DFT results

When a BAlN2(010) slab (#31) (film thickness 20.2 Å) is calculated with PBEsol, the conduction band minimum below the vacuum level is 4.6 eV.

When an Al4N3F3(100) slab (#5) (film thickness 12.3 Å) is calculated with HSE06@PBE, the conduction band minimum below the vacuum level is 2.9 eV.